DFT results

crystal & symmetry & system & theory & result & expt. \\
\hline
cubic AgCu3Br4 & P-43m & (001) in-plane biaxial strain of +2% & PBE & mass per unit volume 4.993 g/cm^3; mean NN distance 2.532 angstrom; shortest center-to-vertex distance in the Ag coordination polyhedron 2.714 angstrom; longest center-to-vertex distance in the Ag coordination polyhedron 2.714 angstrom; strain along the (001) plane normal -3.119 % & - \\
hexagonal Al3Ta2C4 & P63/mmc & - & r2SCAN & mass per unit volume 8.134 g/cm^3; mean NN distance 2.051 angstrom; cell parameter a 3.281 angstrom; lattice parameter c 21.50 angstrom; avg. NN distance at the Ta site (6 neighbors) 2.323 angstrom & - \\
orthorhombic HgSnSeTe & Pmm2 & - & PBEsol & mass per unit volume 7.954 g/cm^3; mean NN distance 2.838 angstrom; cell parameter a 4.372 angstrom; unit-cell edge length b 5.730 angstrom; lattice parameter c 4.382 angstrom; avg. NN distance at the Hg site (4 neighbors) 2.864 angstrom & - \\
rock-salt InTe & - & (001) in-plane biaxial strain of -1% & LDA & mass per unit volume 7.274 g/cm^3; mean NN distance 3.009 angstrom; shortest center-to-vertex distance in the Te coordination polyhedron 3.009 angstrom; longest center-to-vertex distance in the Te coordination polyhedron 3.057 angstrom; strain along the (001) plane normal 0.593 % & unstrained InTe (I4/mcm): density = 6.29 g/cm³ (298 K) \\
rhombohedral Al2TeSe & R3m & - & PBE+D3(BJ) & mass per unit volume 3.949 g/cm^3; mean NN distance 2.549 angstrom; cell parameter a 3.902 angstrom; avg. NN distance at the Al site (4 neighbors) 2.565 angstrom & - \\
trigonal GaInB2N4 & P3m1 & - & PBEsol & mass per unit volume 5.777 g/cm^3; mean NN distance 1.698 angstrom; cell parameter a 2.945 angstrom; lattice parameter c 10.04 angstrom; avg. NN distance at the B site (4 neighbors) 1.713 angstrom & - \\
PbSi5C3Ge3 & P3m1 & - & PBEsol & mass per unit volume 5.366 g/cm^3; mean NN distance 2.205 angstrom; cell parameter a 3.119 angstrom; lattice parameter c 22.09 angstrom; avg. NN distance at the Pb site (10 neighbors) 3.182 angstrom & - \\
rutile TaO2 & P42/mnm & - & PBE & mass per unit volume 9.825 g/cm^3; mean NN distance 2.024 angstrom; cell parameter a 5.000 angstrom; lattice parameter c 2.879 angstrom; avg. NN distance at the Ta site (6 neighbors) 2.066 angstrom & density = 10 g/cm³ (tetragonal, 298 K), a = 4.709, c = 3.065 Å (tetragonal) \\
cubic BiK3 & - & +1% uniaxial strain parallel to [110] & r2SCAN & mass per unit volume 3.384 g/cm^3; mean NN distance 3.725 angstrom; shortest center-to-vertex distance in the Bi coordination polyhedron 3.724 angstrom; longest center-to-vertex distance in the Bi coordination polyhedron 3.742 angstrom; average transverse strain -0.276 % & unstrained BiK3 (hexagonal, P63/mmc): density = 2.98 g/cm³ (calculated density) \\
trigonal Mg3SSe2 & P3m1 & - & PBEsol & mass per unit volume 2.924 g/cm^3; mean NN distance 2.505 angstrom; cell parameter a 4.126 angstrom; lattice parameter c 10.13 angstrom; avg. NN distance at the Mg site (4 neighbors) 2.529 angstrom & - \\
alpha-PbCsBr3 & - & -2.4% uniaxial strain parallel to [110] & PBE & mass per unit volume 4.469 g/cm^3; mean NN distance 3.227 angstrom; shortest center-to-vertex distance in the Br coordination polyhedron 2.994 angstrom; longest center-to-vertex distance in the Br coordination polyhedron 3.007 angstrom; average transverse strain 0.903 % & unstrained PbCsBr3 (orthorhombic, Pnma): density = 4.86 g/cm³ \\
tetragonal ReAuO4 & I41/a & - & PBEsol & mass per unit volume 9.123 g/cm^3; mean NN distance 1.866 angstrom; cell parameter a 5.456 angstrom; lattice parameter c 10.94 angstrom; avg. NN distance at the Au site (8 neighbors) 2.531 angstrom & - \\
trigonal Mo2WVS8 & P3m1 & - & PBE+D3(BJ) & mass per unit volume 5.529 g/cm^3; mean NN distance 2.386 angstrom; cell parameter a 3.148 angstrom; lattice parameter c 23.91 angstrom; avg. NN distance at the V site (6 neighbors) 2.344 angstrom & - \\
SnSi7 & P-43m & +0.5% biaxial strain in the (001) plane & PBE & mass per unit volume 2.938 g/cm^3; mean NN distance 2.420 angstrom; shortest center-to-vertex distance in the Sn coordination polyhedron 2.551 angstrom; longest center-to-vertex distance in the Sn coordination polyhedron 2.551 angstrom; strain along the (001) plane normal -0.385 % & - \\
antifluorite Li2S & Fm-3m & - & PBE & mass per unit volume 1.647 g/cm^3; mean NN distance 2.469 angstrom; cell parameter a 5.701 angstrom; avg. NN distance at the S site (8 neighbors) 2.469 angstrom & density = 1.66 g/cm³ (given as specific gravity), a = 5.72 Å (anti-fluorite, 298 K) \\
orthorhombic MoVGe2Si2 & F222 & - & r2SCAN & mass per unit volume 6.884 g/cm^3; mean NN distance 2.514 angstrom; cell parameter a 4.673 angstrom; unit-cell edge length b 8.439 angstrom; lattice parameter c 8.522 angstrom; avg. NN distance at the V site (14 neighbors) 2.826 angstrom & - \\